When CaNi2Ge2 [I4/mmm] (r2SCAN structure) is calculated with r2SCAN+SOC + Boltzmann transport with a constant mean free path (remark: not checked against measurements), the [ρ(B) − ρ(0)]/ρ(0) (orbital, B ⊥ J, mean of three axes, Bλ = 100 T nm) is 1.0 %, the [ρ(B) − ρ(0)]/ρ(0) (orbital, B ⊥ J, mean of three axes, Bλ = 1000 T nm) is 32 %, the orbital contribution to the longitudinal magnetoresistance at Bλ = 100 T nm, averaged over x, y and z is 0.56 % and the orbital contribution to the longitudinal magnetoresistance at Bλ = 1000 T nm, averaged over x, y and z is 15 %.
When orthorhombic lutetium germanide (Lu3Ge4) [Cmcm] (crystal structure from r²SCAN, cell edges a, b, c in order of increasing length) is calculated with r2SCAN + Boltzmann transport with a constant mean free path (remark: not checked against measurements), the [ρ(B) − ρ(0)]/ρ(0) (orbital, B ⊥ J, mean of three axes, Bλ = 100 T nm) is 1.8 %, the [ρ(B) − ρ(0)]/ρ(0) (orbital, B ⊥ J, mean of three axes, Bλ = 1000 T nm) is 41 %, the orbital contribution to the longitudinal magnetoresistance at Bλ = 100 T nm, averaged over x, y and z is 0.74 % and the orbital contribution to the longitudinal magnetoresistance at Bλ = 1000 T nm, averaged over x, y and z is 11 %.
We ran LAK + Boltzmann transport with a constant mean free path on bcc wolfram (structure optimized with r2SCAN) (remark: not checked against measurements) and found that its [ρ(B) − ρ(0)]/ρ(0) (orbital, B ⊥ J, mean of three axes, Bλ = 100 T nm) is 0.99 %, its [ρ(B) − ρ(0)]/ρ(0) (orbital, B ⊥ J, mean of three axes, Bλ = 1000 T nm) is 31 %, its orbital contribution to the longitudinal magnetoresistance at Bλ = 100 T nm, averaged over x, y and z is 0.043 % and its orbital contribution to the longitudinal magnetoresistance at Bλ = 1000 T nm, averaged over x, y and z is 0.62 %.
When tetragonal barium copper phosphide (BaCu8P4) [I4/m] (structure optimized with r2SCAN) is calculated with r2SCAN+SOC + Boltzmann transport with a constant mean free path (remark: not checked against measurements), the [ρ(B) − ρ(0)]/ρ(0) (orbital, B ⊥ J, mean of three axes, Bλ = 100 T nm) is 2.1 %, the [ρ(B) − ρ(0)]/ρ(0) (orbital, B ⊥ J, mean of three axes, Bλ = 1000 T nm) is 48 %, the orbital contribution to the longitudinal magnetoresistance at Bλ = 100 T nm, averaged over x, y and z is 1.0 % and the orbital contribution to the longitudinal magnetoresistance at Bλ = 1000 T nm, averaged over x, y and z is 21 %.